Compound  Symmetry  System  Theory  Remark  Result
C2 adsorbed on Ru(101̄5) with an O precoverage of 14.8 nm⁻²  -  1.35 nm² cell  rev-vdW-DF2  the layer rearranges into a higher form than its reference, and a lower one may exist; the search may have missed a lower arrangement of the layer  net adsorbate charge (Bader partitioning of the electron density) -0.70 e; work function change upon adsorption, ΔΦ 0.01 eV; highest adsorbate normal-mode frequency (harmonic approximation) 1413 cm^-1
Al at the Σ5 (001) twist grain boundary in fcc Ir  -  one solute atom per 0.74 nm²  DFT-PBEsol  only its sign in r2SCAN was checked against measurements  Rice-Wang change in cleavage work per impurity atom (negative when embrittling), impurity at its minimum-energy site on either cleaved surface -0.38 eV
diamond cubic silicon  -  complex of a substitutional Al atom and a single vacancy, net spin 1 μB at charge 0 and 2 μB at charge -1  DD-r²SCAN  the spin is unsure; such barriers missed their lab check, and real ones can be far lower  Marcus barrier for valence-band hole capture by the -1 charge state 0.76 eV
removal of one hydrogen atom from an isolated MgH(OH) molecule to leave Mg(OH)  -  -  CCSD(T)//ωB97X-D3(BJ)  not checked against measurements  bond cleavage energy at 0 K 2.97 eV
zinc-blende aluminum phosphide  -  In dopant on an Al site, neutral, 1e20 defects/cm³  HSE06 (partly with r²SCAN force constants) + T-matrix and Boltzmann transport  the same calculation in r2SCAN missed its lab check  κph at 300 K for a 20 nm phonon-boundary scattering length 11.3 W/(m·K); κph at 300 K for a 100 nm phonon-boundary scattering length 22.2 W/(m·K); κph at 300 K for a 1000 nm phonon-boundary scattering length 34.0 W/(m·K)
stack of SiO2 on Si0.5Ge0.5(001) strained to Si  -  interface 1  DFT-r2SCAN  one small model of the interface; the alloy is an ordered stand-in; the same calculation in HSE06 missed its lab check  valence band edge of Si₀.₅Ge₀.₅ relative to that of amorphous SiO₂ 3.38 eV; conduction band offset, EC(a-SiO₂) − EC(Si₀.₅Ge₀.₅) 2.57 eV
CuAl  C2/m  randomly placed Al atoms on Cu sites, 3.0 per 100 lattice sites, or 6% of the Cu sites, atoms at rest, averaged over directions  LDA + Kubo-Greenwood on PBEsol geometries  not checked against measurements; the extrapolation to zero broadening is over 20% unsure  electrical resistivity in the T → 0 limit 8.3 uOhm cm; ratio of residual resistivity ρ0 to defect content 2.8 μΩ cm per % of sites
cubic boron arsenide  F4̄3m  interstitial Na, charge +1  DFT-PBEsol  -  on-site IFC of Na (isotropic) 15.4 eV/Å²
near-interface trivalent silicon (two Si back bonds, one O back bond), HfO₂/SiO₂ bilayer on Si(001)  -  0.6 Å into the Si from interface 1, the upper (001) face of Si against SiO2, total charge 0, reaction: Si-Cl + H2O → Si-OH + HCl  r²SCAN+rVV10  one path at one site in one model; the bonds that change differ from those named; not checked against measurements  forward barrier height 0.49 eV; back-reaction barrier, Eb,rev 3.14 eV; reaction energy (negative = exothermic) -2.65 eV
SiOCH model surface of methylated a-SiO₂ (2.8 Si-CH₃/nm², 1.4 OH/nm²)  -  tricarbonyl(trimethylenemethane)ruthenium adsorbed on a full inhibitor layer of benzoic acid (bound by PhCOOH + OH* → C7H5O2* + H2O; 0.7 per nm²), 1.45 nm² cell  r²SCAN+rVV10  one patch of a glass that a learned potential made; the slab may have a lower form  closest H···Si contact, H of the molecule to Si of the surface 2.93 angstrom; precursor Ru height above the top non-hydrogen atom of the undisturbed layer -0.6 angstrom; net QTAIM (Bader) charge of the adsorbed species -0.01 e
Sc- and Nb-codoped o-HfO₂ (Pca2₁), Sc at 6.25% and Nb at 6.25% of the cation sublattice  -  stress-free, one quasi-random Hf28Sc2Nb2O64 cell, uniform polarization reversal with oxygen crossing the cation planes, through Pbcm  HSE06 on r²SCAN+rVV10 geometries  -  calculated band gap (at the transition state) 4.73 eV
ZnInGaO4  R3m  La on Zn's site  DFT-r2SCAN  -  minimum La–O interatomic distance in charge state +1 2.19 angstrom; off-center displacement of La (charge state +1) 0.14 angstrom